Computed values

rock salt strontium sulfide (Fm-3m, No. 225)
functional: GW (G0W0 from r²SCAN)
calculated Eg^dir: 4.91 eV
quasiparticle weight at the valence band maximum: 0.78
Z(CBM): 0.83
calculated band gap including spin-orbit coupling: 4.35 eV
calculated smallest direct gap including spin–orbit coupling (SOC): 4.87 eV
observed: smallest direct gap = 4.83 eV (NaCl structure, 2 K, at X), band gap = 4.1 eV (298 K)

hexagonal InTi4C2Sb (P-6m2, No. 187)
functional: r2SCAN meta-GGA
average Bader volume of Ti: 10.0 Å³
average Bader volume of In: 26.5 Å³
average Bader volume of C: 14.0 Å³
average Bader volume of Sb: 25.5 Å³

monoclinic InGeO3 (C2/c, No. 15)
functional: r2SCAN meta-GGA
B0: 98 GPa

monoclinic Pu3ThCs2O12 (C2/m, No. 12)
functional: r2SCAN meta-GGA
c-axis hole mass mh,c: 9.2 m_e
effective hole mass parallel to b: 17 m_e

monoclinic CdCu2GeTe3S (Cm, No. 8)
functional: r²SCAN + SOC
r²SCAN energy gap with spin-orbit interaction: 0.15 eV

monoclinic ScY2Cs3Se6 (C2/m, No. 12)
functional: HSE06 hybrid DFT
calculated Eg^dir: 2.97 eV
calculated band gap including spin-orbit coupling: 2.32 eV
calculated smallest direct gap including spin–orbit coupling (SOC): 2.93 eV

hexagonal SnInZr4N2 (P-6m2, No. 187)
functional: r2SCAN meta-GGA
EFG Vzz (In): -24.7 ×10²¹ V/m²
quadrupole asymmetry parameter for indium: 0.00
unsigned quadrupole coupling constant (QCC) of In: 461 MHz
max. NQR freq. (In): 76.9 MHz
EFG Vzz (Sn): -27.8 ×10²¹ V/m²
quadrupole asymmetry parameter for tin: 0.00

Hf2PdGa (P4/mmm)
functional: r2SCAN meta-GGA
occupation n_4p per Ga atom: 2.3
occupied Ga 4p band center relative to the Fermi level: -3.10 eV